Simulation summary

crystal, case, method, remark, result
reaction IrCp(CO)2* + O* → Ir(CO)2* + cyclo[CH(O)CHCHCHCH]* on Ir(111) precovered with 5.0 O per nm², 1.61 nm² cell, harmonic transition-state theory on optB88-vdW//rev-vdW-DF2, "the same calculation in rev-vdW-DF2 missed its lab check on clean surfaces' barriers; an adsorbate's ring lies on the surface, and has nearly left its metal; the barrier may be too low, as DFT didn't follow the whole path; DFT didn't follow the whole path; may be too fast, as any rise to the separated fragments isn't counted", "log10 of the forward rate constant in s⁻¹ (200 °C, per site at unit coverages) 0.5; log10 of the forward rate constant in s⁻¹ (300 °C, per site at unit coverages) 2.8; log10 of the forward rate constant in s⁻¹ (400 °C, per site at unit coverages) 4.5"
reaction Rh(C2H4)(Cp)* → Rh(Cp)* + C2H4* on Rh(111), -, harmonic transition-state theory on r2SCAN+rVV10//rev-vdW-DF2, "the same calculation in rev-vdW-DF2 missed its lab check on barriers; an adsorbate's ring lies on the surface, and has nearly left its metal; the slab's lower magnetic state isn't used", log10 of the forward rate constant in s⁻¹ (200 °C) 8.7; log10 of the forward rate constant in s⁻¹ (300 °C) 9.4; log10 of the forward rate constant in s⁻¹ (400 °C) 9.8
the reaction MoH2Cp2* → MoH2(cyclo[CCHCHCHCH])(Cp)* + H* on Mo(110) precovered with 6.8 O per nm², 1.75 nm² cell, harmonic transition-state theory on optB88-vdW//rev-vdW-DF2, "the same calculation in rev-vdW-DF2 missed its lab check on clean surfaces' barriers; an adsorbate's ring lies on the surface, and has nearly left its metal; may be too fast, as any rise to the separated fragments isn't counted", log10 of the forward rate constant in s⁻¹ (200 °C) 0.4; log10 of the forward rate constant in s⁻¹ (300 °C) 2.6; log10 of the forward rate constant in s⁻¹ (400 °C) 4.2
reaction Ru(acac)2(CO)2* → Ru(acac)2(CO)* + CO* on Ru(0001) precovered with 3.8 NH per nm², "1.59 nm² cell, acac: acetylacetonate", harmonic transition-state theory on r2SCAN+rVV10//rev-vdW-DF2, "the same calculation in rev-vdW-DF2 missed its lab check on clean surfaces' barriers; may be too fast, as any rise to the separated fragments isn't counted", log10 of the forward rate constant in s⁻¹ (200 °C) 11.7; log10 of the forward rate constant in s⁻¹ (300 °C) 11.9; log10 of the forward rate constant in s⁻¹ (400 °C) 12.1
surface reaction Si3H8* → SiH3SiH2SiH2* + H* on silicon-terminated CoSi2(111) precovered with 1.3 iPr-amd/nm², "1.49 nm² cell, iPr-amd: N,N'-diisopropylacetamidinate", harmonic transition-state theory on rev-vdW-DF2, this method missed its lab check on clean surfaces' barriers, "log10 of the forward rate constant in s⁻¹ (200 °C) 6.3; log10 of the forward rate constant in s⁻¹ (300 °C) 7.3; log10 of the forward rate constant in s⁻¹ (400 °C) 7.9; log10 of the backward rate constant in s⁻¹ (300 °C, per site at unit coverages) 0.7; log10 of the reaction probability per collision from the gas (300 °C, if the layer doesn't block it) -6.1"
hydrogen transfer to the surface (SiH3Cl* → SiH2Cl* + H*) on tetragonal WSi2(112) with Si termination and an initial Si adatom density of 9.6 nm⁻², 1.24 nm² cell, harmonic transition-state theory on rev-vdW-DF2, this method missed its lab check on clean surfaces' barriers; the surface itself rearranges, "log10 of the forward rate constant in s⁻¹ (200 °C) 8.3; log10 of the forward rate constant in s⁻¹ (300 °C) 8.9; log10 of the forward rate constant in s⁻¹ (400 °C) 9.4; log10 of the backward rate constant in s⁻¹ (300 °C, per site at unit coverages) 3.0; log10 of the reaction probability per collision from the gas (300 °C) -1.5"
reaction Cu(cyclo[CCHCHCHCH])(P(CH3)3)* → Cu(P(CH3)3)* + cyclo[CCHCHCHCH]* on Al-terminated θ-CuAl2(001), -, harmonic transition-state theory on r2SCAN+rVV10//rev-vdW-DF2, "the same calculation in rev-vdW-DF2 missed its lab check on barriers; no saddle, as the path falls straight to the products", "log10 of the forward rate constant in s⁻¹ (200 °C) 13.0; log10 of the forward rate constant in s⁻¹ (300 °C) 12.9; log10 of the forward rate constant in s⁻¹ (400 °C) 12.8; log10 of the backward rate constant in s⁻¹ (300 °C, per site at unit coverages) 5.4"